Simulation summary

Formula & Space group & System & Functional & Remark & Tensile surface stress averaged over directions [N/m] \\
\hline
K$_3$DyAs$_2$S$_8$ & C2/c & (010) slab, terminated by K (out of KS$_2$) over half a plane of K, 2 S (out of KS$_2$) and 2 As & r2SCAN+rVV10 & 4f levels left out & 0.2 \\
C14 TiZn2 & P63/mmc & (10-11) surface, ending in half a plane of Zn over 2 Zn & r²SCAN & - & 1.7 \\
Ca$_5$Pd$_2$In & I4/mcm & (110) slab, terminated by half a plane of Ca$_4$Pd$_2$ over Pd & r²SCAN & - & 0.2 \\
CdO & F-43m & (110) slab, terminated by CdO over CdO & r²SCAN & - & -0.7 \\